Calculated properties

B3LYP-D4/C-PCM with 12 explicit outer waters predicts that [SnCl3(OH)(H2O)2](aq) (octahedral, singlet) has a ⟨d(Sn–Cl)⟩ of 2.454 Å, a mean bond length ⟨Sn–OH⟩ of 2.035 Å, an average tin–water bond length of 2.152 Å, a number of hydrogen bonds accepted from the solute by outer-shell water molecules of 5 and a number of hydrogen bonds donated to the solute by outer-shell water molecules of 3.